{"compound": "GaN, layered hexagonal, buckling suppressed by constraint, Gd dopant on 33.3% of cation sites", "system": "clamped to the wurtzite phase's (0001) plane at -3% biaxial strain, one quasi-random Ga32Gd16N48 cell", "method": "r2SCAN+rVV10", "remark": "not checked against measurements", "film energy relative to the wurtzite-type film [meV per formula unit]": 421.2}
{"compound": "AlN, layered hexagonal, buckling suppressed by constraint, Y dopant on 33.3% of cation sites", "system": "clamped to the wurtzite phase's (0001) plane at -3% biaxial strain, one quasi-random Al32Y16N48 cell", "method": "DFT-PBEsol", "remark": "not checked against measurements", "film energy relative to the wurtzite-type film [meV per formula unit]": 459.8}
{"compound": "AlN, layered hexagonal, buckling suppressed by constraint, cation-site dopants Zn (8.33%) and Zr (8.33%)", "system": "clamped to the wurtzite phase's (0001) plane at -2% biaxial strain, one quasi-random Al40Zn4Zr4N48 cell", "method": "DFT-r2SCAN", "remark": "not checked against measurements", "film energy relative to the wurtzite-type film [meV per formula unit]": 503.9}
{"compound": "layered hexagonal (held flat) AlN with Mg on 16.7% of the cation sites and Hf on 16.7% of the cation sites", "system": "clamped to the wurtzite phase's (0001) plane at +2% biaxial strain, one quasi-random Al32Mg8Hf8N48 cell", "method": "DFT-r2SCAN", "remark": "not checked against measurements", "film energy relative to the wurtzite-type film [meV per formula unit]": 144.1}
{"compound": "AlN, layered hexagonal, buckling suppressed by constraint, cation-site dopants Mg (16.7%) and Ti (16.7%)", "system": "clamped to the wurtzite phase's (0001) plane at +2% biaxial strain, one quasi-random Al32Mg8Ti8N48 cell", "method": "r2SCAN+rVV10", "remark": "not checked against measurements", "film energy relative to the wurtzite-type film [meV per formula unit]": 123.5}
{"compound": "GaN, layered hexagonal, buckling suppressed by constraint, cation-site dopants Mg (16.7%) and Ti (16.7%)", "system": "clamped to the wurtzite phase's (0001) plane at -2% biaxial strain, one quasi-random Ga32Mg8Ti8N48 cell", "method": "DFT-PBEsol", "remark": "not checked against measurements", "film energy relative to the wurtzite-type film [meV per formula unit]": 469.8}
{"compound": "GaN, layered hexagonal, buckling suppressed by constraint, cation-site dopants Ca (16.7%) and Hf (16.7%)", "system": "clamped to the wurtzite phase's (0001) plane at 0% biaxial strain, one quasi-random Ga32Ca8Hf8N48 cell", "method": "DFT (LDA)", "remark": "not checked against measurements", "film energy relative to the wurtzite-type film [meV per formula unit]": 320.1}
{"compound": "layered hexagonal (held flat) AlN with Y on 8.33% of the cation sites", "system": "clamped to the wurtzite phase's (0001) plane at -3% biaxial strain, one quasi-random Al44Y4N48 cell", "method": "DFT-PBEsol", "remark": "not checked against measurements", "film energy relative to the wurtzite-type film [meV per formula unit]": 599.0}
{"compound": "ZnO, layered hexagonal, buckling suppressed by constraint, Be dopant on 25% of cation sites", "system": "clamped to the wurtzite phase's (0001) plane at -1% biaxial strain, one quasi-random Zn36Be12O48 cell", "method": "DFT-PBEsol", "remark": "not checked against measurements", "film energy relative to the wurtzite-type film [meV per formula unit]": 256.9}
{"compound": "h-BN-like AlN with 6.25% Zr and 2.08% compensating vacancies on the cation sublattice, constrained to be planar", "system": "clamped to the wurtzite phase's (0001) plane at +2% biaxial strain, one quasi-random Al44Zr3N48 cell", "method": "HSE06 on r2SCAN+rVV10 geometries", "remark": "not checked against measurements", "film energy relative to the wurtzite-type film [meV per formula unit]": 196.7}
{"compound": "GaN, layered hexagonal, buckling suppressed by constraint, cation-site dopants Zn (16.7%) and Ti (16.7%)", "system": "clamped to the wurtzite phase's (0001) plane at -2% biaxial strain, one quasi-random Ga32Zn8Ti8N48 cell", "method": "DFT-r2SCAN", "remark": "not checked against measurements", "film energy relative to the wurtzite-type film [meV per formula unit]": 507.8}